Simulation summary

[r2SCAN] NiAs-type AuSn, Mo_{Sn}, 1/16 substitution: lattice constant a = 4.338 Å, lattice constant c = 5.611 Å, change in volume per atom = -0.768 %
[HSE06] tetragonal ErFe₂Si₂ (space group #139): computed band gap = 0.00 eV
[SevenNet-l3i5 (machine-learned potential)] trigonal AcScTeO₆ (space group #149), neutral V_{O}, 27-atom cell, μi = μi(pure element): formation energy = 3.13 eV
[PBEsol] tetragonal Sc₃RuAg₂ (space group #123): density of states within about 0.4 eV of the Fermi level = 0.715 states/eV per atom
[LDA] monoclinic Ca₃YNi₈ (space group #8), neutral Y_{Ca} (next to 3 Ca, 12 Ni and 1 Y), 36-atom simulation cell: density of states within about 0.4 eV of the Fermi level = 0.844 states/eV per atom
[LDA] SnPo (space group F-43m), (110) surface, 5.1 Å film: surface energy = 0.17 J/m2
[HSE06] hexagonal Y₂FeCo₃ (space group #194), (101̄0) surface plane, 13.2 Å thick layer: computed band gap = 0.00 eV
[PBEsol] monoclinic YScO₄ (space group #8): formation energy = -3.00 eV/atom